Sc2MgS3 in P-3m1, No. 164 by anisotropic Eliashberg theory in r²SCAN -> superconducting transition temperature from anisotropic Eliashberg theory with the r2SCAN functional 3.6 K
Pt7ScGe2 in I4/mmm, No. 139 by anisotropic Eliashberg theory in r²SCAN -> superconducting transition temperature from anisotropic Eliashberg theory with the r2SCAN functional 0.0 K
C15 Al2Ca by anisotropic Eliashberg theory in r²SCAN -> superconducting transition temperature from anisotropic Eliashberg theory with the r2SCAN functional 0.0 K
Y4AsTe3 in Cmmm, No. 65 by anisotropic Eliashberg theory in r²SCAN -> superconducting transition temperature from anisotropic Eliashberg theory with the r2SCAN functional 0.0 K
TiMo7 in P4/mmm by anisotropic Eliashberg theory in r²SCAN -> superconducting transition temperature from anisotropic Eliashberg theory with the r2SCAN functional 0.0 K
Ga8Ag3Mg3 in Immm, No. 71 by anisotropic Eliashberg theory in r²SCAN -> superconducting transition temperature from anisotropic Eliashberg theory with the r2SCAN functional 0.2 K
AgCuBa2 in R3m, No. 160 by anisotropic Eliashberg theory in r²SCAN -> superconducting transition temperature from anisotropic Eliashberg theory with the r2SCAN functional 0.0 K
HfNbC2 in R-3m by anisotropic Eliashberg theory in r²SCAN -> superconducting transition temperature from anisotropic Eliashberg theory with the r2SCAN functional 6.4 K
Sc2AsS in R-3m by anisotropic Eliashberg theory in r²SCAN -> superconducting transition temperature from anisotropic Eliashberg theory with the r2SCAN functional 0.0 K
AuPb3 in I-42m by anisotropic Eliashberg theory in r²SCAN -> superconducting transition temperature from anisotropic Eliashberg theory with the r2SCAN functional 4.8 K; vs measured: superconducting temperature = 4.4 K (tetragonal)
Ti5HfC5 in C2/m, No. 12 by anisotropic Eliashberg theory in r²SCAN -> superconducting transition temperature from anisotropic Eliashberg theory with the r2SCAN functional 0.0 K
CdEr4S2 in Cmcm, No. 63 by anisotropic Eliashberg theory in r²SCAN -> superconducting transition temperature from anisotropic Eliashberg theory with the r2SCAN functional 0.2 K
PtNi3Si4 in P2_1/m, No. 11 by anisotropic Eliashberg theory in r²SCAN -> superconducting transition temperature from anisotropic Eliashberg theory with the r2SCAN functional 0.0 K
Mo2BeB in Amm2 by anisotropic Eliashberg theory in r²SCAN -> superconducting transition temperature from anisotropic Eliashberg theory with the r2SCAN functional 1.4 K
Pt2CuIn in P4/mmm by anisotropic Eliashberg theory in r²SCAN -> superconducting transition temperature from anisotropic Eliashberg theory with the r2SCAN functional 0.0 K
Hf5TaC4 in C2/m by anisotropic Eliashberg theory in r²SCAN -> superconducting transition temperature from anisotropic Eliashberg theory with the r2SCAN functional 2.5 K